Calculated properties

Task: estimate the PET-MAD-S 1.6 (machine-learned potential) result for ordered Hf<sub>0.5</sub>Ti<sub>0.5</sub>O<sub>2</sub> (Pmmm) (-2% biaxial strain in the (001) plane).
Answer: cell volume per atom 11 Å³ per atom

Q: What does GGA-PBE give for ordered AgGa<sub>0.5</sub>Al<sub>0.5</sub>O<sub>2</sub> (P-6m2) (+1.6% biaxial strain in the (10-10) plane, other dimensions held)?
A: The nearest-neighbor distance averaged over all atoms is 2.030 Å, the shortest center-to-vertex distance in the Ag coordination polyhedron is 2.157 Å and the first-shell Ag bond distance (max.) is 2.163 Å.

Task: estimate the GGA-PBE result for a two-dimensional (2D) nanosheet of CaH<sub>2</sub>O<sub>2</sub> (+0.75% biaxial strain in its plane).
Answer: frequency of the lowest Γ-point optical mode (negative values denote imaginary frequencies) 230.8 cm-1

Task: estimate the SevenNet-0 (machine-learned potential) result for the La-Ni-Zn compound LaNiZn (P-62m).
Answer: cell volume per atom 20 Å³ per atom